HSE gives F on O's site next to N on O's site in wurtzite ZnO [P63mc] (charge +1, spin 1/2, about Cs symmetry, nucleus: Zn with 1 N at 1.94 Å and 3 O at 1.98 to 1.99 Å, 1.94 Å from the atom with the most spin) (remark: the isotropic part lacks core polarization) a ⁶⁷Zn HFC tensor eigenvalue of least magnitude of -21.7 MHz, a ⁶⁷Zn principal hyperfine coupling constant (intermediate in magnitude) of -22.1 MHz and a ⁶⁷Zn A-tensor principal value (largest by magnitude) of -28.9 MHz.